Formula, Case, Functional, Remark, Result
amorphous phase of In-Ga-Zn-O with 1:3:2 cation stoichiometry, "Ga atom (bonded to 4 O at 1.83 to 1.88 Å), pristine structure from quench run 6", r2SCAN, such values missed their lab check; a learned potential made the glass, ⁷¹Ga QCC (C_Q) -17.6 MHz; EFG tensor asymmetry 0.34
amorphous phase of In-Ga-Zn-O with 2:1:1 cation stoichiometry, "Ga atom (bonded to 5 O; 2.58 Å from the defect) at two interstitial H from a split H2 (charge 0; as one H on metal and a hydroxyl; the metals nearest to either H are In at 1.7 Å, Zn at 2.5 Å, Ga at 2.6 Å, In at 2.6 Å and Ga at 3.0 Å)", r2SCAN, "such values missed their lab check; a learned potential made the glass; the structure isn't a minimum in HSE06; the sign means little, as η is near 1", ⁷¹Ga QCC (C_Q) 21.4 MHz; EFG tensor asymmetry 0.94
amorphous InGaO_x (In/Ga = 1/2), "Ga atom (bonded to 4 O; 3.45 Å from the defect) at an O vacancy holding one H (charge +1; as H on metal; the missing O was bonded to 1 In and 2 Ga; nearest metals Ga at 1.9 Å, In at 2.2 Å, Ga at 2.3 Å, Ga at 3.1 Å and Ga at 3.7 Å)", LAK on r²SCAN geometries, such values missed their lab check; a learned potential made the glass, ⁷¹Ga QCC (C_Q) -10.1 MHz
amorphous InGaO_x (In/Ga = 2/1), "Ga atom (bonded to 6 O at 1.87 to 2.15 Å), pristine structure from quench run 4", r2SCAN, such values missed their lab check; a learned potential made the glass, ⁷¹Ga QCC (C_Q) -12.9 MHz; EFG tensor asymmetry 0.86
amorphous InGaZnO4, "Ga atom (bonded to 4 O; 2.81 Å from the defect) at an O vacancy with one H 4.2 Å away (charge -1; as H on metal; the missing O was bonded to 2 In, 1 Ga and 1 Zn; the metals nearest to the vacant site are In at 1.6 Å, In at 2.0 Å, Zn at 2.2 Å, Ga at 3.3 Å and Ga at 3.4 Å)", HSE06 on r²SCAN geometries, "such values missed their lab check; a learned potential made the glass; metals trap two of the electrons, and in HSE06 such forms are almost never as stable as charge +1", ⁷¹Ga QCC (C_Q) 25.0 MHz
amorphous Ga2O3, "Ga atom (bonded to 5 O; to 4 O without the defect; 2.80 Å from the defect) at interstitial H (charge -1; as a hydroxyl; nearest metals Ga at 2.3 Å, Ga at 2.5 Å, Ga at 2.7 Å, Ga at 2.8 Å and Ga at 3.0 Å)", HSE06 on r²SCAN geometries, such values missed their lab check; a learned potential made the glass; metals trap two of the electrons; includes a lasting rearrangement of the glass, ⁷¹Ga QCC (C_Q) -22.6 MHz
amorphous In-Ga-Zn oxide (In:Ga:Zn = 1:4:1), "Ga atom (bonded to 4 O at 1.81 to 1.89 Å) (the higher in coupling of 2 such), defect-free, quenched sample 8", HSE06 on r²SCAN geometries, such values missed their lab check; a learned potential made the glass, ⁷¹Ga QCC (C_Q) -17.1 MHz
amorphous GaZnO_x (Ga/Zn = 5/1), "Ga atom (bonded to 4 O; 3.41 Å from the defect) at an O vacancy with one H 2.2 Å away (charge -1; as H on metal; the missing O was bonded to 2 Ga and 1 Zn; the metals nearest to the vacant site are Ga at 1.6 Å, Ga at 1.7 Å, Zn at 2.4 Å, Ga at 3.0 Å and Ga at 3.1 Å)", r2SCAN, such values missed their lab check; a learned potential made the glass; metals trap two of the electrons, ⁷¹Ga QCC (C_Q) 10.9 MHz; EFG tensor asymmetry 0.70